First-principles data

| Compound | Space group | Method | Formation energy [eV per atom] |
|---|---|---|---|
| triclinic HgGaCl4 (mercury gallium chloride) | P-1 | rVV10 | -1.08 |